Crystal, Space group, Case, Functional, Remark, Result
Ir, No. 225, "freestanding [111]-oriented nanowire, 0.44 nm in diameter,, 7-atom repeat unit", r²SCAN, "this method missed its lab check on elements' work functions; magnetic here, unlike the bulk, perhaps spuriously; counted from a Fermi level inside its gap", WF 4.91 eV
OH adlayer on the Mo(111) surface, -, lateral cell area: 1.2 nm², rev-vdW-DF2, -, work function at a coverage of 7.5 per nm² 3.66 eV; average Bader charge per adsorbate at a coverage of 7.5 nm⁻² -0.61 e; work function at a coverage of 9.2 per nm² 4.40 eV; average Bader charge per adsorbate at a coverage of 9.2 nm⁻² -0.57 e; work function at a coverage of 11.6 per nm² 4.52 eV; average Bader charge per adsorbate at a coverage of 11.6 nm⁻² -0.57 e
Ru, P63/mmc, "free-standing 0.47 nm thick (10-10) film, 4 atomic layers, both faces Ru-terminated and cut 0.78 Å above the next layer", RPBE on rescaled r²SCAN geometries, this method missed its lab check on elements' work functions, WF 4.72 eV
"O-covered W(110) at a coverage of 4.7 O atoms/nm², starting from the clean surface", -, A = 0.85 nm² per surface cell, rev-vdW-DF2//r²SCAN+rVV10, r2SCAN+rVV10 missed its lab check on level shifts, work function (WF) 5.08 eV; work function shift with respect to the unmodified surface 0.08 eV
Pt, No. 225, "suspended (100)-oriented film, 1.76 nm in thickness,, 9-layer slab", r²SCAN on rescaled PBEsol geometries, this method missed its lab check on elements' work functions, WF 5.73 eV
an adlayer of NH2 on Si-terminated ZrSi2(021) (axes c < a < b), -, 0.92 nm² cell, rev-vdW-DF2, "the surface itself rearranges; at best metastable in rev-vdW-DF2; may be far too high, as forms that rebuild the surface were set aside", work function at a coverage of 15.3 per nm² 2.39 eV; average Bader charge per adsorbate at a coverage of 15.3 nm⁻² -0.79 e
MoSi₂, No. 139, "suspended (001)-oriented film, 0.78 nm in thickness,, atomic layers: 6, termination: Si on Mo (both surfaces), as-cut outer layer spacing: 1.29 Å, adsorbate: F (ordered, top surface), coverage: 9.7 atoms/nm²", r²SCAN, this method missed its lab check on elements' work functions, (Φ_top + Φ_bottom)/2 5.49 eV
N(CH₃)₂ adsorbed on Si-terminated tetragonal WSi₂(112), -, lateral cell area: 1.24 nm², rev-vdW-DF2, "the surface itself rearranges; a forced packing, past saturation", work function at a coverage of 7.2 per nm² 3.05 eV; average Bader charge per adsorbate at a coverage of 7.2 nm⁻² -0.76 e
CH₃-covered Si-terminated CoSi₂(111), -, lateral cell area: 1.12 nm², rev-vdW-DF2, the surface itself rearranges; the thin slab's top layer has slid, work function at a coverage of 8.1 per nm² 4.17 eV; average Bader charge per adsorbate at a coverage of 8.1 nm⁻² -0.65 e; work function at a coverage of 9.0 per nm² 4.16 eV; average Bader charge per adsorbate at a coverage of 9.0 nm⁻² -0.61 e; work function at a coverage of 9.9 per nm² 4.17 eV; average Bader charge per adsorbate at a coverage of 9.9 nm⁻² -0.58 e
"single Ga adatom on suspended graphene containing a H-passivated divacancy, one H on each of its 4 edge atoms", -, "as adsorbed, periodic sheet model with 74 atoms", r²SCAN+rVV10, -, "WF, atom side 3.96 eV"
one Li atom on substrate-free graphene with a V6 hole (one C6 ring removed) and one F attached to each of its 6 rim atoms, -, "as adsorbed, periodic sheet model with 72 atoms", r²SCAN+rVV10, -, "WF, atom side 3.62 eV"
an adlayer of atomic N on Al-terminated NiAl(100), -, 1.0 nm² cell, rev-vdW-DF2, -, work function at a coverage of 1.0 per nm² 4.13 eV; average Bader charge per adsorbate at a coverage of 1.0 nm⁻² -2.29 e; work function at a coverage of 4.0 per nm² 3.96 eV; average Bader charge per adsorbate at a coverage of 4.0 nm⁻² -2.29 e
layer of O adatoms on the Si-terminated (110) surface of Mo₅Si₃, -, lateral cell area: 1.01 nm², rev-vdW-DF2, the surface itself rearranges; at best metastable in rev-vdW-DF2, work function at a coverage of 23.9 per nm² 6.23 eV; average Bader charge per adsorbate at a coverage of 23.9 nm⁻² -1.39 e
an adlayer of atomic Cl on Si-terminated TaSi2(10-12), -, 1.53 nm² cell, rev-vdW-DF2, -, work function at a coverage of 5.2 per nm² 4.99 eV; average Bader charge per adsorbate at a coverage of 5.2 nm⁻² -0.70 e; work function at a coverage of 6.5 per nm² 5.34 eV; average Bader charge per adsorbate at a coverage of 6.5 nm⁻² -0.69 e
CH₃CH(CH₂)CH₃-covered Al-terminated Al₃Ta(110), -, lateral cell area: 1.4 nm², rev-vdW-DF2, -, work function at a coverage of 5.0 per nm² 4.35 eV; average Bader charge per adsorbate at a coverage of 5.0 nm⁻² -0.68 e; work function at a coverage of 5.7 per nm² 4.32 eV; average Bader charge per adsorbate at a coverage of 5.7 nm⁻² -0.68 e
TiAl, P4/mmm, "free-standing 0.45 nm diameter [100] nanowire, indices of the four-atom cell, 4 atoms per repeat, as Al2Ti2", r²SCAN, "this method missed its lab check on elements' work functions; magnetic here, unlike the bulk, perhaps spuriously", WF 3.63 eV
Au, No. 225, "freestanding [100]-oriented nanowire, 1.07 nm in diameter,, 21-atom repeat unit", r²SCAN, this method missed its lab check on elements' work functions, WF 4.98 eV
Rh, No. 225, "suspended (100)-oriented film, 0.76 nm in thickness,, 4 atomic planes, ordered array of 6.9 F adatoms per nm² on the upper surface", RPBE on rescaled r²SCAN geometries, this method missed its lab check on elements' work functions, (Φ_top + Φ_bottom)/2 5.60 eV
an adlayer of CH3 on Si/Ti-terminated Ti5Si3(0001), -, 1.44 nm² cell, rev-vdW-DF2, the program warned about an electronic state, work function at a coverage of 8.3 per nm² 3.99 eV; average Bader charge per adsorbate at a coverage of 8.3 nm⁻² -0.65 e
clean (0001) surface of cobalt, -, "full inhibitor layer of ethanol (bound by EtOH → C2H5O* + ½ H2), in-plane cell area 1.47 nm², areal density of 5.4 molecules/nm²", r²SCAN+rVV10, -, surface work function 2.89 eV
RhSi, No. 198, "freestanding [100]-oriented nanowire, 1.15 nm in diameter,, modeled as a periodic Rh₁₉Si₁₉ cell of 38 atoms", RPBE on rescaled r²SCAN geometries, this method missed its lab check on elements' work functions, WF 4.59 eV
CH₃O on HfN(100) with mixed Hf/N termination, -, lateral cell area: 1.03 nm², rev-vdW-DF2, "the surface itself rearranges; the program warned about an electronic state; may be far too high, as forms that rebuild the surface were set aside", work function at a coverage of 12.7 per nm² 2.90 eV; average Bader charge per adsorbate at a coverage of 12.7 nm⁻² -0.63 e
"initially bare Al(111), after adsorbing 1.2 O per nm²", -, 0.83 nm² cell, RPBE//r²SCAN+rVV10, r2SCAN+rVV10 missed its lab check on level shifts, work function (WF) 3.98 eV; work function shift with respect to the unmodified surface -0.04 eV
"N-covered Ni(100) at a coverage of 16.7 N atoms/nm², starting from the clean surface", -, A = 0.96 nm² per surface cell, RPBE//r²SCAN+rVV10, "a rebuilt layer, which a real surface needn't reach; its electronic state is in doubt; r2SCAN+rVV10 missed its lab check on level shifts", work function (WF) 4.86 eV; work function shift with respect to the unmodified surface 0.08 eV
TaN, No. 187, "freestanding [2-1-10]-oriented nanowire, 0.43 nm in diameter,, modeled as a periodic Ta₂N₂ cell of 4 atoms", PBEsol on rescaled r²SCAN geometries, this method missed its lab check on elements' work functions, WF 4.18 eV
AlRh, No. 221, "suspended (110)-oriented film, 1.05 nm in thickness,, 5 atomic planes, ordered array of 8 Cl adatoms per nm² on the upper surface", RPBE on rescaled r²SCAN geometries, this method missed its lab check on elements' work functions, (Φ_top + Φ_bottom)/2 4.90 eV
"a rearranged form of bare C54-TiSi2(001), after adsorbing 7.7 H per nm²", -, 1.57 nm² cell, RPBE//r²SCAN+rVV10, "a rebuilt layer, which a real surface needn't reach", work function (WF) 3.98 eV; work function shift with respect to the unmodified surface -0.32 eV
"CH₃O adsorbate layer on Si-terminated PtSi(011), indexed with b < a < c", -, lateral cell area: 1.58 nm², rev-vdW-DF2, "the surface itself rearranges; may be far too high, as forms that rebuild the surface were set aside", work function at a coverage of 7.6 per nm² 3.59 eV; average Bader charge per adsorbate at a coverage of 7.6 nm⁻² -0.81 e; work function at a coverage of 10.1 per nm² 3.66 eV; average Bader charge per adsorbate at a coverage of 10.1 nm⁻² -0.80 e; work function at a coverage of 10.8 per nm² 3.22 eV; average Bader charge per adsorbate at a coverage of 10.8 nm⁻² -0.81 e
fully strained (unrelaxed in-plane) epitaxial Ta layer on Au(111), -, 3 monolayers, r²SCAN+rVV10, -, "workfunction 5.10 eV; nearest-neighbor distance from the first layer to substrate Au 2.85 angstrom; first-layer Bader charge per atom 0.38 e; surface-layer spin moment per atom, magnitude, from Hirshfeld analysis 0.00 Bohr magnetons; Ed − EF of the surface layer 1.23 eV"
an adlayer of atomic P on Si-terminated IrSi(011) (axes b < a < c), -, 1.57 nm² cell, rev-vdW-DF2, the surface itself rearranges; lies above a mixture of thinner and denser layers in rev-vdW-DF2, work function at a coverage of 11.4 per nm² 5.01 eV; average Bader charge per adsorbate at a coverage of 11.4 nm⁻² -0.14 e
AlRu, No. 221, "suspended (100)-oriented film, 1.04 nm in thickness,, 7 atomic planes, Al termination on each side, ordered H adsorption on the top surface at 5.6 atoms nm⁻²", RPBE on rescaled r²SCAN geometries, this method missed its lab check on elements' work functions, (Φ_top + Φ_bottom)/2 4.16 eV
"vanadium film strained to the in-plane lattice constant of bare, tungsten-terminated WC(0001)", -, 1 ML, r²SCAN+rVV10, -, "workfunction 3.55 eV; nearest-neighbor distance from the first layer to substrate W 2.73 angstrom; first-layer Bader charge per atom 0.26 e; surface-layer spin moment per atom, magnitude, from Hirshfeld analysis 2.74 Bohr magnetons; Ed − EF of the surface layer 0.92 eV"